DFT results

Compound	Space group	Case	Method	Remark	Substitution energy [eV]
hexagonal Zr₆RhAl₂	P6̄2m	Hg_Al, site fraction 1/6	vdW-DF-cx	doubtful: it includes the strain energy of another functional's geometry	-0.07
trigonal SbTe	P3̄m1	Mo_Sb (site 1 of 3), site fraction 1/18	SevenNet-l3i5+D3(BJ) (machine-learned potential)	-	0.31
tetragonal LaNbPO	P4/nmm	S_O, site fraction 1/8	mBEEF	doubtful: it includes the strain energy of another functional's geometry	4.56
tetragonal Cu₂PdGeSe₄	I4̄2m	Sb_Se, site fraction 1/16	LDA	doubtful: it includes the strain energy of another functional's geometry	0.50
monoclinic Ag₂HgGeS₃Se	Cm	Ga_Hg, site fraction 1/4	HSE06	doubtful	-0.07
monoclinic W₅Mo₇	P2/m	vanadium-on-Mo substitution (site 4 of 4), site fraction 1/14	HSE06	-	-0.58
γ-InSe	R3m	Ir_In (site 2 of 2), site fraction 1/14	HSE06	doubtful: it includes the strain energy of another functional's geometry	2.76
monoclinic CaRhGe₂	C2/m	Ru_Rh, site fraction 1/8	MS-B86bl	doubtful: it includes the strain energy of another functional's geometry	1.05